Calculations on a Zn atom occupying an Al lattice site (Zn_Al) (site 2 of 3) in Ru6Al5P (space group C2/m, no. 12) (site fraction 1/10) with DFT (PBEsol) yield a density of states within about 0.4 eV of the Fermi level of 0.632 states/eV per atom.
With GAM, we obtain for ZrCuGa (space group Pnma, no. 62) a density of states within about 0.4 eV of the Fermi level of 0.711 states/eV per atom.
With DFT (PBEsol), we obtain for a Ge atom occupying a Ga lattice site (Ge_Ga) in Nb6CrGa2 (space group P31m, no. 157) (site fraction 1/6) a density of states within about 0.4 eV of the Fermi level of 0.790 states/eV per atom.
With r2SCAN+SOC, we obtain for Ga substituting for B in Ni3Zn2B (space group C2/m) (1 in 6) a density of states within about 0.4 eV of the Fermi level of 0.404 states/eV per atom.
With optPBE-vdW, we obtain for Pd2Ge (space group P31m, no. 157) a density of states within about 0.4 eV of the Fermi level of 0.240 states/eV per atom.
With HLE17, we obtain for a neutral Mo vacancy (site 1 of 3) in NbMo3S4Se4 (space group Pmm2) (24-atom cell) a density of states within about 0.4 eV of the Fermi level of 0.683 states/eV per atom.
Calculations on BaSi2 (space group P6/mmm, no. 191) with HISS yield a density of states within about 0.4 eV of the Fermi level of 0.448 states/eV per atom.
Calculations on a neutral In vacancy (V_In) in ZrTiPdIn (space group P4mm, no. 99) (supercell of 32 atoms) with MVS yield a density of states within about 0.4 eV of the Fermi level of 1.098 states/eV per atom.
With DFT (PBEsol), we obtain for a Pb atom occupying an Al lattice site (Pb_Al) in Sr2PdZnAl6 (space group R-3, no. 148) (site fraction 1/24) a density of states within about 0.4 eV of the Fermi level of 0.322 states/eV per atom.
With SCAN+rVV10, we obtain for a Pd atom occupying a Pt lattice site (Pd_Pt) in Mo5RuPtAl (space group Pmm2, no. 25) (site fraction 1/4) a density of states within about 0.4 eV of the Fermi level of 0.570 states/eV per atom.
With HSEsol, we obtain for a neutral Sc vacancy (V_Sc) (site 3 of 5) in MgSc14Hf (space group P4/mmm, no. 123) (supercell of 32 atoms) a density of states within about 0.4 eV of the Fermi level of 1.212 states/eV per atom.
With r2SCAN+D3(BJ)+SOC, we obtain for a neutral Au vacancy (V_Au) in Ca3Au2AgIn3 (space group P31m, no. 157) (supercell of 27 atoms) a density of states within about 0.4 eV of the Fermi level of 0.483 states/eV per atom.
With r2SCAN meta-GGA, we obtain for an Al atom occupying a Ga lattice site (Al_Ga) in Ti3Ga2O (space group P4132, no. 213) (site fraction 1/8) a density of states within about 0.4 eV of the Fermi level of 0.426 states/eV per atom.
With vdW-DF-cx, we obtain for Cu3AsS4 (space group P-43m) a density of states within about 0.4 eV of the Fermi level of 0.372 states/eV per atom.
With DFT-LDA, we obtain for In2BiO2 (space group Fmmm, no. 69) a density of states within about 0.4 eV of the Fermi level of 0.309 states/eV per atom.
With DFT (PBEsol), we obtain for neutral P on the Ga site (P_Ga) (next to 1 N) in Ga2Al2N3P (space group R3m, no. 160) (supercell of 32 atoms) a density of states within about 0.4 eV of the Fermi level of 0.052 states/eV per atom.